First-principles data

At the r2SCAN level, monoclinic silver orthovanadate (-0.75% equibiaxial strain in (001)) (remark: doubtful) shows a mean electron mass of 1.44 m_e. At the PET-OMat-S (machine-learned potential) level, CaCu5-type LaCo5 (space group P6/mmm) (-0.5% uniaxial strain along [1-100]) shows an energy relative to the unstrained cell of 0.040 meV/atom and a uniaxial stress, positive in tension of -0.279 GPa. According to PET-OMAD-S (machine-learned potential), In2PAs (space group P3m1) has a volume of 27 Å³/atom. According to PBEsol, ScHfMo2Ga2 (space group Amm2) has a lattice constant a of 8.658 Å, a lattice constant b of 5.231 Å, a lattice constant c of 9.081 Å, a density of 8.961 g/cm³, a mean distance to the nearest neighbour of 2.715 Å and a shortest distance from Mo to its first shell of neighbours of 2.487 Å. According to PBE, Ca2AsF (space group P-3m1) (remark: doubtful: the gap is so narrow that the bands may be inverted) has a hole mass (harmonic mean over directions) of 0.255 m_e. At the CHGNet 0.3.0 (machine-learned potential) level, chalcopyrite zinc germanium arsenide (uniaxial [001] strain of -3%) shows an energy relative to the unstrained cell of 0.900 meV/atom and a uniaxial stress, positive in tension of -0.339 GPa. According to EAM (force field), Fe5Ni2 (space group C2/m) (-1.2% equibiaxial strain in (001)) has an energy relative to the unstrained cell of 3.651 meV/atom and a mean in-plane stress, positive in tension of -4.556 GPa. According to r2SCAN+D3(BJ), CsGa7 (space group R-3m) has a density of states within about 0.4 eV of the Fermi level of 0.177 states/eV per atom. At the GFN1-xTB (tight binding) level, Sn2Ge5Pb (space group R3m) shows a volume of 28 Å³/atom. At the PBEsol level, Pt4Mn3Al (space group Im-3m) (remark: not the ground state) shows a net moment of 1.6 μB/atom. According to LDA, TiF (titanium monofluoride) (space group P63/mmc) (at 10 GPa) has a density of states within about 0.2 eV of the Fermi level of 1.008 states/eV per atom. At the PBE level, Ti3FeSi4 (space group R3) shows a density of 4.558 g/cm³, a mean distance to the nearest neighbour of 2.470 Å, a lattice constant a of 6.936 Å, a lattice constant c of 8.179 Å and a mean distance from the Ti site to its 13 nearest neighbours of 2.779 Å. According to MACE-MPA-0+D3(BJ) (machine-learned potential), AlBiO3 (space group R-3) (+2.4% equibiaxial strain in (0001)) has a lowest optical phonon at the zone centre (negative if imaginary) of 107.6 cm⁻¹. At the r2SCAN level, a 2D form of TaS2 (tantalum disulfide) shows a lowest optical phonon at the zone centre (negative if imaginary) of 225.8 cm⁻¹. According to PBE, SnSi3O8 (space group C2) (remark: doubtful) has a hole mass (harmonic mean over directions) of 4.227 m_e. According to optB86b-vdW, AlB3N4 (space group P-6m2) (at 0.5 GPa) has a computed band gap of 2.3 eV. According to MACE-MPA-0 (machine-learned potential), Mo9PtCoCu (space group P4mm) has an energy of formation of 0.1 eV/atom. At the LAK level, a sheet of SrBi2O4 (+1.5% biaxial strain in its plane) shows an electron affinity of 1.8 eV. According to LDA, ordered Sn0.25Ge0.75S (space group C2/m) (-1% equibiaxial strain in (001)) has an energy relative to the unstrained cell of 1.844 meV/atom and a mean in-plane stress, positive in tension of -1.437 GPa. At the PBEsol level, BaPbS2 (space group R-3m) (ε = -3% along [11-20], all other strain components zero) shows a mean electron mass of 0.26 m_e. According to PBEsol, BaSrHf2O6 (space group P4/mmm) (uniaxial [110] strain of +1%) has a hole mass (harmonic mean over directions) of 1.196 m_e, an energy relative to the unstrained cell of 1.101 meV/atom and a uniaxial stress, positive in tension of 2.515 GPa. At the r2SCAN+rVV10 level, AgNiPCl (space group R3m) shows a mean Fermi velocity of 2.293 10⁵ m/s. According to HSE06, trigonal tellurium (space group P3121) has a computed smallest direct gap of 0.612 eV. Experimentally, it has a band gap of 0.33 eV (hexagonal). According to r2SCAN, rutile TiO2 (space group P42/mnm) has a shear modulus (Hill average) of 119.8 GPa, a Young's modulus (Hill average) of 307.1 GPa, an energy relative to the C2/m structure of 12.62 meV/atom and a Poisson's ratio (Hill average) of 0.282. In the lab, it shows a shear modulus of 109.48 GPa (rutile, single crystal, 298 K, Hill average from single-crystal constants, Brillouin scattering), a Young's modulus of 290 GPa (rutile) and a Poisson's ratio of 0.28 (rutile). At the AM05 level, Ba2ZrTaO6 (space group P4/mmm) shows a density of states within about 0.2 eV of the Fermi level of 0.188 states/eV per atom. At the PET-OMAD-S (machine-learned potential) level, Ta5As6 (space group P63/mcm) shows a volume of 18 Å³/atom. According to PBE, La3AlB (space group Pm-3m) has a density of 5.090 g/cm³, a mean distance to the nearest neighbour of 2.866 Å, a lattice constant a of 5.293 Å and a mean distance from the B site to its 6 nearest neighbours of 2.646 Å. According to PBE, Cs2Sn2Cl3I3 (space group P-4m2) has a mean electron mass of 0.24 m_e. According to PBEsol, WCoPtNi (space group Pmmm) (+0.8% equibiaxial strain in (001)) has a lattice constant a of 3.553 Å, a lattice constant b of 3.748 Å, a lattice constant c of 3.830 Å, a density of 16.17 g/cm³, a mean distance to the nearest neighbour of 2.582 Å and a shortest distance from W to its first shell of neighbours of 2.582 Å. At the r2SCAN level, Li4TiCO6 (space group C2) (-3% biaxial strain in the (001) plane) shows a computed band gap of 4.9 eV. At the PBE level, WCo7 (space group Pmm2) shows a density of 10.84 g/cm³, a mean distance to the nearest neighbour of 2.473 Å, a lattice constant a of 2.582 Å, a lattice constant b of 4.063 Å, a lattice constant c of 8.709 Å and a mean distance from the W site to its 12 nearest neighbours of 2.570 Å. At the PET-OMat-S (machine-learned potential) level, SmCa (space group P4/mmm) (remark: without LO-TO splitting) shows a top optical phonon of 150 cm-1.